At the r2SCAN meta-GGA level, Ti₂Mn₂Ir₂ZnAl (P-4m2, no. 115) shows a magnetic moment of 0.00 μB/atom.
According to r2SCAN meta-GGA, strontium uranium sulfide (SrUS₃) (Pnma, no. 62) has a magnetic moment of 0.40 μB/atom.